4H-carborundum, interstitial silicon, 4H polytype, charge +4, C3v symmetry, atom: the defect's Si, with 4 C and 6 Si as neighbours by PBEsol at r²SCAN's lattice -> ω_E (stiffest axis, all other atoms clamped) 554 cm⁻¹
diamond cubic elemental silicon (#227), magnesium on a lattice site, charge -2, Td symmetry, atom: the defect's Mg, with 4 Si as neighbours by HSE06 at r²SCAN's lattice -> Einstein wavenumber ν̃_E in the stiffest direction with the remaining atoms held fixed (supercell of 64 sites, one k-point) 326 cm⁻¹
alpha-aluminum(III) oxide (#167), interstitial oxygen, charge +1, C1 symmetry, atom: the defect's O, with 1 O and 1 Al as neighbours by DFT (r2SCAN) -> ω_E (stiffest axis, all other atoms clamped) 822 cm⁻¹, second-highest vibrational wavenumber from the single-atom partial Hessian (all other atoms frozen) 601 cm⁻¹, Einstein wavenumber along the softest principal axis (all other atoms fixed) 388 cm⁻¹
β-trisilicon tetranitride, oxygen at the nitrogen position, charge +1, C3h symmetry, atom: the defect's O, with 3 Si as neighbours by HSE06 at r²SCAN's lattice -> ω_E (stiffest axis, all other atoms clamped) 608 cm⁻¹
low quartz (silicon(IV) oxide), nitrogen at the oxygen position neighboring magnesium at the silicon position, charge -1, C1 symmetry, atom: the defect's N, with 1 Si and 1 Mg as neighbours by PBEsol at r²SCAN's lattice -> ω_E (stiffest axis, all other atoms clamped) 734 cm⁻¹
polar orthorhombic hafnium(IV) oxide (#29), nitrogen at the oxygen position neighboring fluorine at the oxygen position, charge +2, at a 3-fold site of O, C1 symmetry, atom: the defect's N, with 1 O and 3 Hf as neighbours by DFT (r2SCAN) -> ω_E (stiffest axis, all other atoms clamped) 698 cm⁻¹, second-highest vibrational wavenumber from the single-atom partial Hessian (all other atoms frozen) 516 cm⁻¹, Einstein wavenumber along the softest principal axis (all other atoms fixed) 433 cm⁻¹